Computed values

Ba2ZnN2(001) [I4/mmm]/FeSe2(101) [Pnnm] interface by r²SCAN+rVV10 -> work of separation 0.76 J/m², shortest distance across 3.39 Å, interface dipole -2.90 eV
I4/mmm TiAl3(112) on F-43m SiC(110) by r²SCAN+rVV10 (remark: this method failed a lab check: work of separation) -> work of separation 2.94 J/m²